Calculated properties

Compound & Space group & Theory & Remark & Bulk modulus [GPa] \\
\hline
IrSc4Mg3 & P4/mmm, #123 & SevenNet-l3i5 (machine-learned potential) & - & 46 \\
MnCrNb2 & Fm-3m, #225 & PBEsol & - & 231 \\
ordered Mg0.5Cd0.5SiP2 & I-4, #82 & PET-OMAD-S (machine-learned potential) & - & 78 \\
MgHg2BeTe4 & I-4, #82 & MACE-MPA-0 (machine-learned potential) & - & 39 \\
ZnCa2Sr3N3Cl3 & Cm, #8 & r²SCAN & - & 57 \\
Ni2RuMo & I-4m2, #119 & PBEsol & - & 279 \\
VHfC & Pmn21, #31 & PET-OMat-S (machine-learned potential) & - & 190 \\
PbB2HfSe6 & R-3, #148 & MACE-MPA-0 (machine-learned potential) & - & 42 \\
SnTi3O8 & C222, #21 & PBEsol & - & 183 \\
Sn3Zr5O16 & P1, #1 & MACE-MPA-0 (machine-learned potential) & - & 202 \\
CuNb2O6 & P-1 & MACE-MPA-0 (machine-learned potential) & not the ground state & 93 \\
KBrCl2 & R-3m & vdW-DF-cx & - & 14 \\
Ga2Co2La & I4/mmm, #139 & MACE-MPA-0 (machine-learned potential) & - & 85 \\
InIr2Y2 & Immm, #71 & PBEsol & - & 125 \\
ZrPtS3Te & P3m1 & rVV10 & - & 41 \\
ordered Mg0.5Zn0.5Se0.25Te0.75 & P-4m2, #115 & vdW-DF & - & 39 \\
Sr6SnGeNF & F-43m & PBEsol & - & 41 \\
CaLiZrIn & F-43m & optB88-vdW & - & 50 \\
SrPdZn4 & F-43m & PBEsol & - & 82 \\
In2RuHf3 & P4/mmm, #123 & PBEsol & - & 124 \\
Li3Ti2Hf & P4/mmm, #123 & PET-OMat-S (machine-learned potential) & - & 54 \\
Ti2Mg3 & R-3m, #166 & PBEsol & - & 61 \\
MoTa3C4 & Pmmm, #47 & HSE06 & - & 354 \\
Au2WS4 & I-42m & LDA & - & 42 \\